Relaxed structures from a DFT study of a Ge dangling bond (backed by two Si and one Ge) near the interface of SiO2 on relaxed Si0.5Ge0.5(001)

They can include metastable forms and reference structures, such as a clean host or a free molecule. Learned potentials proposed many of the starting structures, and made any amorphous part.

A reaction's end (Ge47H7NO72Si89), relaxed in r2SCAN:
216
Lattice="11.1006 0 0 0 11.1006 0 0.0499 0.6202 30.3851" pbc="T T T"
H 2.724 8.27 0.092
O 10.323 5.868 0.202
O 10.886 0.332 0.32
O 5.342 9.21 0.426
O 3.508 10.998 0.426
Ge 6.635 1.169 0.524
Ge 1.644 7.289 0.587
Si 0.893 1.47 0.73
Si 4.649 4.815 0.73
Si 6.589 6.314 0.733
Si 9.912 10.209 0.823
Si 9.565 4.617 0.891
Si 5.836 8.316 1.716
Si 2.663 0.356 1.792
Ge 5.606 2.944 1.906
Si 8.221 0.149 2.035
Ge 10.983 3.103 2.037
Si 2.845 5.749 1.966
Ge 0.096 8.563 1.996
Si 8.159 5.673 2.338
Ge 4.094 1.603 3.275
Si 1.446 4.372 3.338
Ge 4.238 7.206 3.265
Si 6.962 9.753 3.31
Si 1.524 9.931 3.313
Ge 9.599 1.613 3.398
Ge 9.697 7.187 3.385
Si 6.908 4.181 3.55
Ge 5.506 11.194 4.637
Ge 0.022 0.169 4.683
Si 2.78 2.995 4.729
Ge 0.013 5.72 4.73
Si 2.851 8.563 4.71
Ge 5.505 5.694 4.76
Si 8.35 8.546 4.79
Si 8.319 2.927 4.9
Ge 6.923 1.471 6.14
Ge 1.42 1.574 6.109
Ge 1.45 7.14 6.09
Ge 6.985 7.091 6.128
Si 4.153 9.899 6.131
Si 9.72 9.917 6.128
Si 4.105 4.347 6.154
Si 9.718 4.35 6.16
Si 2.78 0.152 7.504
Ge 0.029 2.982 7.525
Ge 5.545 2.962 7.506
Si 2.753 5.711 7.519
Si 8.339 5.695 7.528
Ge 0.031 8.544 7.507
Ge 5.573 8.536 7.504
Si 8.335 11.227 7.527
Ge 4.131 1.561 8.909
Ge 9.7 1.557 8.896
Si 1.418 4.346 8.916
Si 6.98 4.32 8.9
Ge 4.142 7.118 8.883
Ge 9.697 7.119 8.899
Si 1.438 9.895 8.914
Si 6.979 9.882 8.91
Si 2.788 2.991 10.288
Si 8.353 2.967 10.283
Ge 5.551 5.693 10.269
Ge 11.092 5.683 10.295
Si 2.797 8.519 10.291
Si 8.32 8.524 10.281
Ge 0.022 11.254 10.304
Ge 5.575 11.257 10.295
Si 9.68 9.878 11.647
Ge 1.445 1.597 11.7
Ge 7.002 1.584 11.697
Si 4.145 4.344 11.672
Si 9.692 4.313 11.691
Ge 1.433 7.078 11.671
Ge 6.958 7.109 11.673
Si 4.168 9.882 11.667
Si 8.309 5.675 13.037
Ge 11.068 8.485 12.995
Si 2.841 11.266 13.036
Ge 0.03 3.008 13.12
Ge 5.597 3.051 13.064
Si 2.77 5.649 13.086
Ge 5.538 8.51 13.087
Si 8.365 11.244 13.063
Si 1.388 9.885 14.275
Ge 4.255 1.584 14.43
Ge 9.708 7.007 14.415
Si 7.025 9.847 14.421
Ge 9.703 1.578 14.477
Si 6.936 4.448 14.518
Ge 4.073 7.09 14.471
Si 1.454 4.322 14.575
Si 2.622 8.521 15.731
Si 8.321 3.036 15.811
Si 8.388 8.466 15.774
Ge 0.077 11.217 15.778
Ge 5.711 11.243 15.819
Si 2.826 2.868 15.907
Ge 0.053 5.747 15.97
Ge 5.512 5.84 15.967
Ge 3.745 10.254 16.868
Si 2.005 0.845 16.977
Si 10.192 9.409 16.963
Si 0.835 7.758 17.101
Si 7.133 1.561 17.161
Ge 9.817 4.165 17.331
Si 4.223 4.264 17.259
Si 6.954 7.318 17.264
H 10.806 3.095 17.816
O 8.357 0.918 18.084
O 7.633 6.209 18.237
O 6.375 8.468 18.3
H 3.931 9.872 18.329
Si 5.499 2.633 18.422
O 3.267 5.071 18.378
O 9.8 9.841 18.512
O 1.823 0.733 18.641
O 4.321 1.558 18.82
O 1.058 7.657 18.753
Si 8.801 5.468 19.067
Si 8.907 10.997 19.208
O 0.862 5.189 19.539
Si 2.884 1.545 19.559
O 2.208 2.994 19.631
Si 2.344 4.574 19.617
O 9.829 6.614 19.612
O 6.184 3.077 19.828
Si 0.329 6.691 19.828
Si 6.546 9.085 19.788
O 7.59 10.312 19.866
O 9.838 0.673 20.305
O 5.101 9.61 20.332
O 8.109 4.774 20.369
O 7.045 7.939 20.843
Si 6.681 4.193 20.868
O 5.542 5.342 20.911
O 3.163 1.016 21.046
O 2.951 4.988 21.049
O 3.886 7.399 21.084
O 0.673 7.141 21.339
Si 4.175 5.882 21.562
Si 4.308 8.887 21.555
Si 10.408 11.407 21.784
O 3.01 9.71 22.021
O 9.898 9.895 22.016
O 0.911 11.395 22.034
Si 2.509 11.243 22.224
O 6.861 3.47 22.293
Si 6.819 7.921 22.45
O 5.408 8.688 22.755
O 9.768 1.298 22.876
Si 0.552 6.919 22.929
O 6.807 6.416 23.02
O 4.178 5.776 23.178
O 8 8.636 23.236
O 11.067 5.47 23.327
Si 9.518 9.095 23.353
O 10.617 7.959 23.576
O 3.058 0.626 23.667
O 1.979 7.118 23.655
Si 6.539 3.04 23.811
O 5.169 2.202 23.909
O 7.688 2.035 24.327
Si 9.296 1.979 24.259
O 9.869 3.463 24.287
Si 3.217 6.351 24.344
Si 7.142 5.896 24.522
Si 10.126 5.008 24.559
O 8.743 5.833 24.631
Si 4.015 1.411 24.713
O 6.507 4.41 24.7
O 9.508 10.002 24.654
O 2.728 5.124 25.26
O 3.981 7.416 25.286
O 3.105 2.526 25.431
O 9.839 1.231 25.585
O 6.553 6.965 25.599
Si 10.128 10.777 25.885
O 4.642 11.528 25.854
O 10.856 5.207 25.987
O 0.631 10.514 25.997
Si 3.108 3.906 26.244
Si 5.223 7.567 26.316
O 5.285 9.125 26.768
H 1.392 7.322 26.941
O 4.517 4.165 26.988
Si 4.494 10.508 27.114
O 2.903 10.181 27.282
O 9.455 10.235 27.251
O 2.025 3.841 27.411
Si 1.438 10.846 27.369
Si 10.432 4.841 27.512
O 1.46 1.329 27.555
O 4.961 6.669 27.642
O 8.913 5.375 27.715
O 10.659 3.245 27.809
N 1.772 7.428 27.878
H 2.26 8.317 27.922
H 2.47 6.699 27.991
Si 1.082 2.772 28.153
Si 5.076 5.126 28.157
O 6.578 4.615 28.433
O 0.309 5.564 28.549
O 10.316 8.015 28.532
O 4.976 11.135 28.538
Si 10.181 9.613 28.562
O 0.624 10.171 28.592
Si 7.906 5.35 28.983
Si 0.273 7.009 29.321
O 4.244 5.066 29.547
O 7.397 6.778 29.614
H 7.422 2.302 29.679
O 1.44 2.774 29.718
O 9.362 10.135 29.847
O 8.664 4.489 30.138
Si 5.027 11.28 30.182

A reaction's end (Ge47H7NO72Si89), relaxed in r2SCAN:
216
Lattice="11.1006 0 0 0 11.1006 0 0.0499 0.6202 30.3851" pbc="T T T"
O 10.315 5.548 0.079
O 11.005 0.358 0.34
O 5.588 9.27 0.419
Ge 6.685 1.18 0.516
Ge 1.64 7.198 0.467
O 3.613 10.992 0.475
Si 4.678 4.767 0.734
Si 1.004 1.477 0.816
Si 6.597 6.282 0.773
Si 9.965 10.279 0.818
Si 9.488 4.429 0.915
Si 5.882 8.316 1.716
Si 2.758 0.327 1.835
Ge 5.652 2.925 1.925
Si 2.833 5.695 1.921
Ge 0.141 8.559 1.916
Si 8.252 0.156 2.051
Ge 10.983 3.038 2.105
Si 8.194 5.644 2.349
Ge 4.224 7.197 3.212
Ge 4.156 1.588 3.312
Si 1.454 4.355 3.347
Si 7.007 9.735 3.321
Si 1.558 9.897 3.295
Ge 9.753 7.176 3.351
Ge 9.606 1.571 3.462
Si 6.933 4.167 3.572
Ge 0.052 0.121 4.692
Si 2.802 2.976 4.732
Ge 0.039 5.714 4.735
Ge 5.502 5.688 4.736
Si 2.867 8.533 4.705
Ge 5.555 11.172 4.66
Si 8.394 8.517 4.78
Si 8.333 2.915 4.934
Ge 1.444 1.548 6.107
Ge 1.473 7.125 6.102
Ge 7.001 7.073 6.109
Si 4.174 9.875 6.127
Si 9.748 9.883 6.14
Ge 6.946 1.453 6.17
Si 4.122 4.337 6.153
Si 9.74 4.343 6.168
Ge 5.557 2.95 7.514
Ge 0.05 2.963 7.524
Si 2.773 5.693 7.526
Si 8.349 5.682 7.527
Ge 0.053 8.52 7.523
Ge 5.596 8.516 7.5
Si 2.802 11.231 7.505
Si 8.363 11.202 7.536
Ge 4.143 1.545 8.914
Ge 9.721 1.539 8.901
Si 1.435 4.328 8.919
Si 6.993 4.306 8.904
Ge 4.163 7.102 8.885
Ge 9.707 7.101 8.905
Si 1.457 9.88 8.92
Si 6.995 9.863 8.913
Si 8.367 2.949 10.283
Si 2.8 2.974 10.294
Ge 5.566 5.678 10.275
Ge 11.103 5.663 10.297
Si 2.814 8.502 10.294
Si 8.332 8.508 10.288
Ge 0.04 11.239 10.311
Ge 5.59 11.242 10.297
Ge 1.456 1.584 11.708
Ge 7.013 1.57 11.7
Si 4.156 4.33 11.676
Si 9.701 4.296 11.694
Ge 1.442 7.064 11.671
Ge 6.969 7.096 11.679
Si 4.18 9.869 11.669
Si 9.692 9.865 11.652
Si 8.318 5.66 13.039
Ge 11.077 8.469 13
Si 2.851 11.252 13.039
Ge 0.036 2.993 13.124
Ge 5.607 3.037 13.068
Si 2.776 5.635 13.089
Ge 5.545 8.498 13.09
Si 8.374 11.23 13.068
Si 1.395 9.874 14.278
Ge 4.26 1.572 14.433
Ge 9.711 6.991 14.42
Si 7.028 9.836 14.425
Ge 9.707 1.567 14.485
Si 6.942 4.44 14.521
Ge 4.076 7.081 14.472
Si 1.456 4.31 14.577
Si 2.628 8.511 15.735
Si 8.323 3.028 15.814
Si 8.384 8.449 15.776
Ge 0.082 11.205 15.783
Ge 5.712 11.232 15.822
Si 2.826 2.856 15.907
Ge 0.055 5.732 15.977
Ge 5.513 5.831 15.969
Ge 3.748 10.244 16.876
Si 2.008 0.836 16.986
Si 10.19 9.392 16.957
Si 0.838 7.748 17.1
Si 7.128 1.556 17.16
Ge 9.817 4.152 17.341
Si 4.216 4.257 17.256
Si 6.949 7.31 17.277
H 10.806 3.082 17.824
O 8.362 0.907 18.064
O 7.624 6.188 18.237
O 6.375 8.453 18.325
H 3.938 9.862 18.337
Si 5.492 2.632 18.422
O 3.264 5.072 18.37
O 9.783 9.816 18.503
O 1.825 0.734 18.648
O 4.323 1.554 18.843
O 1.058 7.658 18.752
Si 8.797 5.46 19.073
Si 8.904 10.986 19.192
O 0.863 5.196 19.544
Si 2.879 1.55 19.572
O 2.208 3.002 19.626
Si 2.346 4.583 19.618
O 9.824 6.615 19.594
O 6.176 3.115 19.813
Si 0.322 6.696 19.827
Si 6.544 9.09 19.807
O 7.579 10.325 19.857
O 9.852 0.658 20.274
O 8.107 4.783 20.385
O 5.098 9.614 20.351
Si 6.666 4.221 20.867
O 5.541 5.383 20.911
O 7.06 7.968 20.878
O 2.958 4.997 21.046
O 3.138 1.031 21.065
O 3.869 7.417 21.111
O 0.645 7.156 21.337
Si 4.17 5.898 21.577
Si 4.302 8.902 21.58
Si 10.391 11.39 21.762
O 3.007 9.73 22.046
O 9.884 9.876 21.988
O 0.888 11.397 22.053
Si 2.489 11.258 22.246
O 6.805 3.486 22.287
Si 6.823 7.95 22.484
O 9.702 1.274 22.829
O 5.403 8.704 22.779
Si 0.518 6.919 22.927
O 6.817 6.439 23.041
O 4.175 5.778 23.191
O 10.993 5.478 23.296
O 7.991 8.675 23.286
Si 9.52 9.119 23.357
O 1.952 7.075 23.637
O 10.609 7.976 23.587
O 3.03 0.652 23.689
Si 6.483 3.06 23.805
O 5.06 2.317 23.924
O 9.616 3.513 24.074
Si 9.181 1.986 24.174
O 7.57 1.958 24.27
Si 3.173 6.309 24.352
Si 10.036 4.986 24.5
Si 7.128 5.925 24.551
O 9.563 10.076 24.623
Si 3.981 1.438 24.741
O 6.545 4.417 24.708
O 8.731 5.914 24.712
O 2.671 5.042 25.205
O 3.91 7.356 25.327
O 9.786 1.337 25.531
O 3.05 2.471 25.553
O 6.491 6.976 25.613
Si 10.142 10.895 25.847
O 4.697 11.561 25.833
O 10.815 4.961 25.906
O 0.648 10.704 25.971
Si 3.091 3.91 26.267
Si 5.156 7.573 26.333
O 5.2 9.143 26.726
O 4.529 4.229 26.93
Si 4.493 10.556 27.1
O 9.482 10.328 27.212
O 2.896 10.339 27.283
Si 1.417 10.937 27.379
O 2.079 3.885 27.499
Si 10.54 4.98 27.49
O 1.328 1.397 27.715
O 4.955 6.717 27.698
O 9.033 5.485 27.82
O 10.757 3.493 28.13
Si 5.103 5.151 28.122
O 0.486 6.034 28.145
H 7.323 9.333 28.137
Si 1.149 2.871 28.317
O 6.634 4.662 28.287
O 0.63 10.13 28.545
O 5.018 11.138 28.534
H 7.391 8.727 28.558
Si 10.146 9.715 28.556
O 10.153 8.114 28.695
Si 7.921 5.334 28.984
Si 0.075 7.024 29.362
H 2.726 9.426 29.425
O 4.348 4.993 29.547
H 7.488 2.303 29.682
O 7.407 6.734 29.663
H 3.728 8.17 29.665
O 9.361 10.348 29.808
O 1.608 2.849 29.857
N 3.086 8.802 30.137
O 8.535 4.387 30.165
Si 5.11 11.284 30.177

A reaction's end (Ge47H7NO72Si89), relaxed in r2SCAN:
216
Lattice="11.1006 0 0 0 11.1006 0 0.0499 0.6202 30.3851" pbc="T T T"
H 2.666 8.403 0.011
O 10.535 5.486 0.137
O 3.444 0.083 0.331
O 10.907 0.418 0.327
Ge 6.653 1.237 0.541
Ge 1.666 7.361 0.533
Si 6.467 6.51 0.563
Si 4.712 4.828 0.701
Si 0.896 1.547 0.815
O 5.199 9.459 0.806
Si 9.905 10.315 0.828
Si 9.518 4.483 0.921
Si 2.676 0.418 1.793
Ge 5.642 3.002 1.934
Si 2.862 5.771 1.898
Si 5.836 8.394 1.909
Ge 0.083 8.614 1.959
Si 8.214 0.196 2.078
Ge 10.938 3.084 2.16
Si 8.126 5.771 2.18
Ge 4.127 1.638 3.28
Si 1.449 4.423 3.327
Ge 4.208 7.208 3.308
Ge 9.693 7.191 3.333
Si 1.538 9.952 3.292
Si 7.005 9.807 3.414
Ge 9.58 1.602 3.493
Si 6.968 4.278 3.511
Ge 5.518 0.144 4.68
Ge 0.038 0.161 4.71
Si 2.79 3.032 4.716
Ge 0.016 5.763 4.72
Si 2.827 8.58 4.725
Ge 5.517 5.708 4.761
Si 8.402 8.55 4.811
Si 8.307 2.99 4.917
Ge 1.435 1.601 6.103
Ge 6.994 7.112 6.129
Ge 1.437 7.169 6.11
Si 4.15 9.92 6.134
Ge 6.925 1.527 6.167
Si 4.12 4.364 6.158
Si 9.731 4.387 6.163
Si 9.748 9.918 6.163
Si 2.784 0.174 7.51
Ge 0.037 3.005 7.52
Ge 5.54 2.988 7.536
Si 2.76 5.731 7.514
Si 8.343 5.717 7.537
Ge 0.039 8.554 7.55
Ge 5.579 8.559 7.502
Si 8.345 11.253 7.525
Ge 4.132 1.573 8.925
Ge 9.712 1.575 8.897
Si 6.986 4.34 8.912
Si 1.428 4.364 8.915
Ge 4.151 7.135 8.881
Ge 9.695 7.131 8.92
Si 1.45 9.915 8.929
Si 6.985 9.904 8.908
Si 2.788 3.005 10.294
Si 8.36 2.979 10.286
Ge 5.554 5.71 10.275
Ge 11.098 5.691 10.3
Si 2.808 8.532 10.296
Si 8.318 8.542 10.287
Ge 0.028 11.271 10.312
Ge 5.581 11.269 10.302
Si 9.684 9.892 11.65
Ge 1.45 1.61 11.708
Ge 7.009 1.593 11.701
Si 9.699 4.32 11.695
Si 4.148 4.355 11.674
Ge 1.439 7.088 11.672
Ge 6.96 7.124 11.677
Si 4.177 9.89 11.673
Si 8.311 5.683 13.034
Ge 11.071 8.494 12.994
Si 2.846 11.273 13.037
Ge 0.031 3.014 13.126
Ge 5.598 3.058 13.064
Si 2.771 5.654 13.088
Ge 5.54 8.516 13.094
Si 8.368 11.249 13.069
Si 1.391 9.893 14.273
Ge 4.262 1.584 14.431
Ge 9.71 7.011 14.411
Si 7.029 9.847 14.425
Ge 9.706 1.582 14.481
Si 6.938 4.455 14.513
Ge 4.075 7.092 14.472
Si 1.456 4.323 14.577
Si 2.624 8.524 15.725
Si 8.316 3.037 15.805
Si 8.388 8.462 15.777
Ge 0.08 11.22 15.781
Ge 5.716 11.24 15.822
Si 2.825 2.861 15.904
Ge 0.049 5.745 15.966
Ge 5.513 5.836 15.965
Ge 3.748 10.251 16.868
Si 2.008 0.84 16.985
Si 10.19 9.411 16.961
Si 0.833 7.759 17.085
Si 7.142 1.559 17.161
Si 4.228 4.25 17.247
Ge 9.808 4.163 17.326
Si 6.952 7.313 17.267
H 10.797 3.091 17.805
O 8.381 0.937 18.083
O 7.612 6.199 18.249
O 6.376 8.474 18.295
H 3.933 9.863 18.328
Si 5.497 2.616 18.416
O 3.267 5.059 18.358
O 9.799 9.843 18.511
O 1.827 0.72 18.649
O 1.057 7.646 18.734
O 4.326 1.54 18.837
Si 8.786 5.454 19.067
Si 8.915 11.005 19.207
O 0.852 5.165 19.486
Si 2.886 1.53 19.572
O 2.217 2.982 19.629
Si 2.337 4.563 19.59
O 9.822 6.601 19.593
O 6.192 3.068 19.813
Si 0.324 6.666 19.791
Si 6.549 9.103 19.778
O 7.581 10.339 19.848
O 9.844 0.655 20.324
O 5.103 9.616 20.331
O 8.105 4.76 20.379
O 7.074 7.97 20.832
Si 6.663 4.191 20.855
O 5.533 5.348 20.853
O 2.934 5 21.019
O 3.151 1.01 21.067
O 3.886 7.402 21.064
O 0.683 7.094 21.302
Si 4.171 5.88 21.522
Si 4.311 8.883 21.548
Si 10.405 11.37 21.803
O 3.004 9.693 22.015
O 9.943 9.839 22.007
O 0.905 11.401 22.077
Si 2.506 11.224 22.243
O 6.776 3.467 22.287
Si 6.842 7.939 22.436
O 5.416 8.677 22.742
O 9.708 1.217 22.903
Si 0.507 6.799 22.872
O 6.862 6.412 22.957
O 4.199 5.744 23.134
O 10.965 5.353 23.195
O 7.997 8.676 23.25
Si 9.548 9.042 23.343
O 10.572 7.833 23.523
O 1.916 6.925 23.634
O 3.077 0.564 23.693
Si 6.469 3.048 23.812
O 5.086 2.239 23.977
Si 9.207 1.923 24.263
O 7.6 2.01 24.299
O 9.795 3.398 24.291
Si 3.209 6.257 24.308
Si 10.092 4.943 24.496
Si 7.14 5.9 24.472
O 6.475 4.432 24.678
O 8.731 5.796 24.651
O 9.656 9.921 24.656
Si 3.992 1.353 24.77
O 3.925 7.42 25.171
O 2.884 5.006 25.259
O 3.024 2.391 25.535
O 6.534 7.022 25.487
O 9.696 1.179 25.611
O 10.926 5.173 25.856
Si 10.133 10.759 25.908
O 4.676 11.481 25.899
O 0.643 10.662 26.077
Si 5.161 7.527 26.193
Si 3.179 3.805 26.285
O 5.186 9.044 26.793
O 4.635 3.92 26.987
O 9.445 10.156 27.244
Si 4.475 10.478 27.172
Si 10.635 5.08 27.44
O 4.927 6.482 27.42
O 2.884 10.285 27.387
O 2.154 3.872 27.503
Si 1.413 10.923 27.481
O 1.373 1.397 27.771
O 9.125 5.562 27.776
O 10.801 3.544 27.977
Si 5.191 4.991 28.055
O 6.752 4.65 28.232
O 0.592 6.083 28.164
Si 1.156 2.898 28.298
Si 10.128 9.675 28.63
O 0.583 10.167 28.645
O 5.048 10.993 28.629
H 5.134 7.457 28.806
O 10.186 8.084 28.821
Si 8.017 5.371 28.941
H 5.953 8.827 29.129
Si 0.191 7.038 29.418
O 4.449 5.011 29.494
O 7.502 6.767 29.587
N 5.409 8.086 29.558
H 7.441 2.334 29.686
O 9.285 10.335 29.835
O 1.491 2.943 29.866
H 4.573 8.517 29.937
O 8.644 4.423 30.111
Si 5.005 11.383 30.258

A reaction's end (Ge47H7NO72Si89), relaxed in r2SCAN:
216
Lattice="11.1006 0 0 0 11.1006 0 0.0499 0.6202 30.3851" pbc="T T T"
O 10.304 5.571 0.128
O 10.983 0.365 0.32
Ge 1.655 7.207 0.447
O 5.519 9.249 0.424
Ge 6.666 1.173 0.513
O 3.596 11.022 0.486
Si 4.679 4.778 0.723
Si 0.978 1.483 0.811
Si 6.603 6.297 0.756
Si 9.955 10.275 0.802
Si 9.469 4.436 0.935
Si 5.888 8.322 1.726
Si 2.732 0.34 1.84
Ge 5.64 2.929 1.918
Si 2.837 5.71 1.913
Ge 0.139 8.563 1.904
Si 8.248 0.16 2.038
Ge 10.97 3.042 2.11
Si 8.174 5.655 2.357
Ge 4.227 7.2 3.219
Ge 4.138 1.602 3.31
Si 1.446 4.37 3.339
Ge 9.745 7.188 3.344
Si 7.003 9.75 3.321
Si 1.544 9.9 3.294
Ge 9.597 1.571 3.461
Si 6.917 4.169 3.57
Ge 0.043 0.124 4.693
Si 2.791 2.991 4.731
Ge 0.029 5.724 4.729
Ge 5.495 5.688 4.744
Si 2.86 8.54 4.702
Ge 5.542 11.184 4.655
Si 8.387 8.525 4.778
Si 8.323 2.919 4.93
Ge 1.434 1.557 6.104
Ge 1.465 7.131 6.099
Ge 6.994 7.08 6.107
Si 4.167 9.882 6.123
Si 9.739 9.888 6.141
Ge 6.936 1.46 6.168
Si 4.11 4.343 6.158
Si 9.733 4.349 6.162
Ge 0.042 2.97 7.52
Ge 5.549 2.955 7.514
Si 2.763 5.701 7.527
Si 8.344 5.687 7.524
Ge 0.046 8.525 7.521
Ge 5.588 8.523 7.497
Si 2.795 11.239 7.5
Si 8.354 11.209 7.535
Ge 4.137 1.549 8.912
Ge 9.714 1.545 8.898
Si 1.427 4.333 8.918
Si 6.988 4.311 8.901
Ge 4.157 7.109 8.883
Ge 9.702 7.105 8.903
Si 1.451 9.886 8.916
Si 6.988 9.868 8.911
Si 2.794 2.979 10.291
Si 8.361 2.955 10.281
Ge 5.561 5.684 10.272
Ge 11.097 5.668 10.296
Si 2.808 8.509 10.292
Si 8.327 8.513 10.285
Ge 0.035 11.245 10.308
Ge 5.584 11.246 10.295
Si 9.687 9.87 11.648
Ge 1.451 1.588 11.705
Ge 7.008 1.575 11.697
Si 4.151 4.334 11.672
Si 9.697 4.301 11.693
Ge 1.437 7.069 11.668
Ge 6.964 7.101 11.676
Si 4.176 9.874 11.668
Si 8.314 5.665 13.036
Ge 11.073 8.475 12.997
Si 2.847 11.257 13.037
Ge 0.032 2.997 13.122
Ge 5.602 3.042 13.065
Si 2.773 5.639 13.085
Ge 5.542 8.502 13.088
Si 8.37 11.234 13.064
Si 1.392 9.878 14.275
Ge 4.258 1.575 14.431
Ge 9.708 6.996 14.417
Si 7.026 9.839 14.423
Ge 9.705 1.57 14.48
Si 6.938 4.443 14.517
Ge 4.074 7.084 14.469
Si 1.454 4.313 14.574
Si 2.625 8.514 15.731
Si 8.32 3.03 15.809
Si 8.383 8.454 15.775
Ge 0.081 11.209 15.78
Ge 5.71 11.235 15.82
Si 2.824 2.859 15.904
Ge 0.053 5.736 15.972
Ge 5.511 5.834 15.966
Ge 3.746 10.247 16.873
Si 2.007 0.839 16.983
Si 10.189 9.398 16.957
Si 0.836 7.751 17.096
Si 7.13 1.558 17.158
Ge 9.816 4.153 17.333
Si 4.218 4.259 17.251
Si 6.949 7.313 17.274
H 10.806 3.083 17.814
O 8.364 0.913 18.065
O 7.623 6.189 18.232
O 6.376 8.455 18.322
H 3.936 9.863 18.334
Si 5.493 2.632 18.418
O 3.268 5.075 18.366
O 9.788 9.825 18.504
O 1.825 0.737 18.646
O 1.059 7.656 18.746
O 4.325 1.552 18.834
Si 8.797 5.459 19.066
Si 8.906 10.992 19.194
O 0.864 5.189 19.53
Si 2.884 1.549 19.568
O 2.218 3.003 19.626
Si 2.349 4.583 19.612
O 9.826 6.612 19.587
O 6.174 3.111 19.812
Si 0.323 6.689 19.818
Si 6.546 9.092 19.804
O 7.581 10.327 19.855
O 9.848 0.665 20.281
O 5.1 9.616 20.347
O 8.108 4.78 20.377
Si 6.666 4.22 20.861
O 5.543 5.385 20.9
O 7.064 7.969 20.873
O 2.957 5.005 21.04
O 3.148 1.029 21.06
O 3.878 7.419 21.116
O 0.651 7.138 21.329
Si 4.174 5.898 21.573
Si 4.309 8.905 21.581
Si 10.397 11.392 21.766
O 3.012 9.731 22.045
O 9.9 9.873 21.982
O 0.895 11.404 22.047
Si 2.495 11.259 22.242
O 6.804 3.492 22.284
Si 6.831 7.954 22.48
O 9.711 1.266 22.845
O 5.415 8.713 22.776
Si 0.535 6.903 22.919
O 6.822 6.443 23.04
O 4.187 5.763 23.187
O 11.019 5.462 23.303
O 8.005 8.675 23.278
Si 9.537 9.109 23.348
O 1.976 7.071 23.614
O 10.62 7.959 23.571
O 3.035 0.652 23.685
Si 6.483 3.066 23.803
O 5.064 2.318 23.927
O 9.644 3.499 24.105
Si 9.182 1.978 24.187
O 7.571 1.965 24.263
Si 3.196 6.318 24.346
Si 10.056 4.981 24.508
Si 7.142 5.926 24.547
O 9.593 10.06 24.616
Si 3.982 1.438 24.74
O 6.55 4.421 24.707
O 8.746 5.906 24.697
O 2.695 5.068 25.225
O 3.948 7.383 25.293
O 3.046 2.479 25.538
O 9.75 1.316 25.553
O 6.52 6.979 25.618
O 4.692 11.558 25.835
O 10.831 4.983 25.919
Si 10.132 10.878 25.857
H 1.151 8.17 26.02
O 0.642 10.737 25.987
Si 3.098 3.91 26.267
Si 5.179 7.577 26.326
H 1.059 7.599 26.486
O 5.244 9.141 26.753
O 4.537 4.201 26.938
Si 4.497 10.546 27.1
O 2.899 10.294 27.249
O 9.467 10.272 27.204
Si 1.431 10.924 27.39
O 2.079 3.881 27.494
Si 10.54 4.951 27.499
O 4.945 6.704 27.672
O 1.397 1.379 27.754
O 9.037 5.468 27.822
O 10.757 3.446 28.098
Si 5.101 5.147 28.117
O 0.483 5.975 28.205
Si 1.161 2.859 28.318
O 6.634 4.673 28.293
O 0.627 10.114 28.541
O 4.995 11.141 28.537
Si 10.149 9.687 28.551
O 10.159 8.086 28.694
Si 7.92 5.35 28.984
H 2.76 9.015 29.051
Si 0.07 7.004 29.389
O 4.343 4.995 29.541
O 7.414 6.764 29.645
H 7.462 2.305 29.677
O 9.352 10.322 29.797
O 1.589 2.874 29.867
H 3.905 8.304 29.972
N 3.03 8.814 30.005
O 8.525 4.404 30.172
Si 5.075 11.28 30.18
